Calculated properties

monoclinic Fe$_{3}$WB$_{4}$ (Pc)
functional: r2SCAN meta-GGA
magnetic moment: 0.79 μB/atom

rhombohedral YRhAl$_{4}$Ge$_{2}$(11$\bar{2}$0) slab (R$\bar{3}$m), 4.1 Å film
functional: HSE06 hybrid DFT
calculated band gap: 0.00 eV